First-principles data

## a-InGaZnO₄ (low density, 4.75 g/cc), 24 Zn atoms, pristine structure from quench run 1
LAK on r²SCAN geometries results
remark: such values missed their lab check; a learned potential made the glass
average magnitude of the ⁶⁷Zn quadrupole coupling constant C_Q over all Zn atoms: 30.3 MHz
mean absolute ⁶⁷Zn C_Q of the 4 ZnO3 sites: 56.0 MHz
mean absolute ⁶⁷Zn C_Q of the 19 ZnO4 sites: 25.5 MHz

## amorphous In-Ga-Zn oxide (In:Ga:Zn = 2:2:1), 14 Zn atoms, defect-free, quenched sample 1
r2SCAN results
remark: such values missed their lab check; a learned potential made the glass
average magnitude of the ⁶⁷Zn quadrupole coupling constant C_Q over all Zn atoms: 20.9 MHz
mean absolute ⁶⁷Zn C_Q of the 11 ZnO4 sites: 23.1 MHz
mean absolute ⁶⁷Zn C_Q of the 3 ZnO5 sites: 12.7 MHz